Calculated properties

wurtzite GaN [P63mc], Ge on N's site, charge +1, spin 1, about C3v symmetry, nucleus: Ga with 4 N at 1.92 to 1.96 Å, 4.98 Å from the atom with the most spin, mean of 6 alike by DD-PBE0 on HSE06 geometries -> ⁶⁹Ga quadrupole coupling constant -8.88 MHz, site spin magnetisation (Voronoi-cell integration) 0.007 electrons